Computed values

[r2SCAN+rVV10//rev-vdW-DF2] CH3C(CH3)O adsorbed on the Mo(110) surface (remark: the same calculation in rev-vdW-DF2 missed its lab check): adsorption energy E_ads (negative = bound) = -2.15 eV, E_form (ref. CH4(g), H2O(g), H2(g)) = 1.08 eV
[ωB97M-V//r2SCAN+rVV10] dicobalt hexacarbonyl tert-butylacetylene adsorbed on α-cristobalite SiO2(101) with 4.9 Si-CH3 per nm², molecularly adsorbed at 0.61 per nm² (remark: not checked against measurements): adsorption energy (negative if bound) = -0.64 eV
[rev-vdW-DF2] AsH3/TiN(100) adsorption system with a bare substrate, molecularly adsorbed at 0.86 per nm² (remark: the same calculation in r2SCAN+rVV10 missed its lab check; the program warned about an electronic state): adsorption energy (negative if bound) = -0.49 eV
[RPBE//rev-vdW-DF2] Al(iPr-amd)(CH3)2 adsorbed on Al-terminated θ-CuAl2(001), iPr-amd: N,N'-diisopropylacetamidinate (remark: the same calculation in rev-vdW-DF2 missed its lab check): adsorption energy E_ads (negative = bound) = 1.30 eV, formation energy ΔE_f with respect to solid aluminum and gaseous CH4, NH3 and H2 = 9.90 eV
[RPBE-D3//r2SCAN+rVV10] Al(NMe2)3 adsorbed on bare Ge(100), with buckled dimers (p(2×2)), coverage 0.78 per nm², intact (remark: the same calculation in r2SCAN+rVV10 missed its lab check; counts from the monomer, though the vapour can be largely dimers): adsorption energy (negative if bound) = -1.98 eV
[HSE06-D3//r2SCAN+rVV10] dicobalt hexacarbonyl tert-butylacetylene adsorbed on Si(111), with one H on each top Si atom, molecularly adsorbed at 0.87 per nm² (remark: not checked against measurements): adsorption energy (negative if bound) = -0.84 eV
[optB88-vdW//rev-vdW-DF2] C(CH2CH3)CH2CH2CH2CH ring adsorbed on Ru(0001) (remark: the same calculation in rev-vdW-DF2 missed its lab check): adsorption energy E_ads (negative = bound) = -1.48 eV, ΔE_form (ref. CH4(g) and H2(g)) = 4.39 eV
[rev-vdW-DF2] Rh(acac)3 adsorbed on Si-precovered Rh(111) (10.2 Si/nm²), 1.57 nm² cell, acac: acetylacetonate (remark: this method missed its lab check on clean surfaces): adsorption energy E_ads (negative = bound) = -1.95 eV, change in adsorption energy relative to the clean surface (positive = weaker binding) = 0.49 eV
[r2SCAN+rVV10] MoOCl4 adsorbed on bare Co(0001), coverage 1.19 per nm², intact (remark: this method missed its lab check; at best metastable, as a reacted form is lower in r2SCAN+rVV10): adsorption energy (negative if bound) = -4.33 eV
[rev-vdW-DF2//r2SCAN+rVV10] F2 on a β-Si3N4(0001) substrate with OH and NH areal densities of 6.0 and 6.0 nm⁻², respectively, molecularly adsorbed at 0.67 per nm² (remark: not checked against measurements; the surface is metastable, as it has a lower form; at best metastable, as a reacted form is lower in r2SCAN+rVV10): adsorption energy (negative if bound) = -0.17 eV
[optB88-vdW//rev-vdW-DF2] PF3 adspecies on the Si termination of NiSi2(111) (remark: the same calculation in rev-vdW-DF2 missed its lab check): adsorption energy E_ads (negative = bound) = -0.36 eV, E_form (ref. HF(g), PH3(g), H2(g)) = -1.90 eV
[r2SCAN+rVV10] AlMe3 adsorbed on GaAs(110), with one OH on each top Ga and one H on each top As, molecularly adsorbed at 0.74 per nm² (remark: not checked against measurements; counts from the monomer, though the vapour can be largely dimers; the surface is metastable, as it has a lower form; at best metastable, as a reacted form is lower in r2SCAN+rVV10): adsorption energy (negative if bound) = -1.59 eV